Compound	Symmetry	System	Theory	Remark	Result
α-titanium(10-10) surface	#194	t_film = 5.0 Å	GGA-PBEsol	-	mean density of states in a window of roughly ±0.2 eV centred on EF 1.998 states/eV per atom
scandium sesquioxide (Sc₂O₃)	-	thin film exposing the (0001) face, approximately 7 Å thick, with Se on the outermost O sites	GGA-PBE	-	mean density of states in a window of roughly ±0.2 eV centred on EF 0.696 states/eV per atom
K	-	(110) film, about 11 Å thick	GGA-PBE	-	mean density of states in a window of roughly ±0.2 eV centred on EF 0.888 states/eV per atom
YPtZn	I4mm	(110) surface, 5.0 Å film	GGA-PBEsol	-	mean density of states in a window of roughly ±0.2 eV centred on EF 0.755 states/eV per atom
ordered W₀.₂₅Mo₀.₇₅	#166	-	GGA-PBE	-	mean density of states in a window of roughly ±0.2 eV centred on EF 0.586 states/eV per atom; average vF 7.382 10⁵ m/s
TaW2	Fmmm	(001) surface, 13.5 Å film	GGA-PBE	-	mean density of states in a window of roughly ±0.2 eV centred on EF 0.625 states/eV per atom
Au1 Cu1 Sn8(100) surface	#21	t_film = 6.4 Å	r²SCAN	doubtful	mean density of states in a window of roughly ±0.2 eV centred on EF 0.362 states/eV per atom
Se6 Sn1 Ta2	#12	2D slab, layer number N = 1	PBE+D3(BJ)	-	mean density of states in a window of roughly ±0.2 eV centred on EF 0.323 states/eV per atom
body-centered cubic elemental thallium(111) surface	-	t_film = 9.2 Å	GGA-PBEsol	doubtful	mean density of states in a window of roughly ±0.2 eV centred on EF 0.259 states/eV per atom
HfPtBi	I4mm	(110) surface, 9.7 Å film	GGA-PBE	doubtful	mean density of states in a window of roughly ±0.2 eV centred on EF 0.367 states/eV per atom
ZrCuSiP	P4/nmm	(100) surface, 5.3 Å film	r²SCAN	-	mean density of states in a window of roughly ±0.2 eV centred on EF 0.667 states/eV per atom
C54 titanium disilicide	#70	-	GGA-PBEsol	-	mean density of states in a window of roughly ±0.2 eV centred on EF 0.371 states/eV per atom
PdSe	P63/mmc	-	LDA+SOC	-	mean density of states in a window of roughly ±0.2 eV centred on EF 0.489 states/eV per atom; average vF 4.322 10⁵ m/s
Ba1 Hg1	#221	-	GGA-PBE	-	mean density of states in a window of roughly ±0.2 eV centred on EF 0.672 states/eV per atom; average vF 6.948 10⁵ m/s
α-ThSi2-type lanthanum disilicide(100) surface	#141	t_film = 6.5 Å	GGA-PBE	doubtful	mean density of states in a window of roughly ±0.2 eV centred on EF 0.672 states/eV per atom
Al2 Cu1(110) surface	#47	t_film = 6.5 Å	GGA-PBEsol	-	mean density of states in a window of roughly ±0.2 eV centred on EF 0.416 states/eV per atom
Au1 Pd1(100) surface	#129	t_film = 7.2 Å	GGA-PBE	-	mean density of states in a window of roughly ±0.2 eV centred on EF 0.972 states/eV per atom
Si4 Ti1 V1(010) surface	#38	t_film = 6.9 Å	optB88-vdW	-	mean density of states in a window of roughly ±0.2 eV centred on EF 0.529 states/eV per atom
Y2BiO2	I4/mmm	(101) surface, 3.7 Å film	DFT-LDA	-	mean density of states in a window of roughly ±0.2 eV centred on EF 0.338 states/eV per atom
PtNiGe2	Pmn21	(010) surface, 5.6 Å film	PW91	-	mean density of states in a window of roughly ±0.2 eV centred on EF 0.592 states/eV per atom
Ge2 Ir1 Ni1 Pd2(100) surface	#129	t_film = 5.6 Å	r²SCAN	-	mean density of states in a window of roughly ±0.2 eV centred on EF 0.509 states/eV per atom
B27 titanium monosilicide(001) surface	-	t_film = 5.0 Å	GGA-PBE	-	mean density of states in a window of roughly ±0.2 eV centred on EF 1.270 states/eV per atom
TaMoCN	P-6m2	(11-20) surface, 9.0 Å film	GGA-PBEsol	-	mean density of states in a window of roughly ±0.2 eV centred on EF 0.514 states/eV per atom
Al2 Mg1	-	thin film exposing the (11-20) face, parent-cubic {110} orientation, with a thickness of about 7 Å	DFT-LDA	doubtful	mean density of states in a window of roughly ±0.2 eV centred on EF 0.552 states/eV per atom